AgCuAl intermetallic in No. 107 / PBE / volume per atom 14.8 Å3/atom
ZrSi$_3$C$_2$Ge$_2$ in No. 160, at a pressure of 2.5 GPa / PBEsol / volume per atom 14.6 Å3/atom
calcium zirconium tin oxide Ca$_2$ZrSnO$_6$ in No. 123, at a pressure of 10 GPa / rigid-ion Morse (force field) / volume per atom 12.9 Å3/atom
Pt$_3$Zn$_3$Ga$_2$ intermetallic in No. 25 / PBEsol / volume per atom 14.5 Å3/atom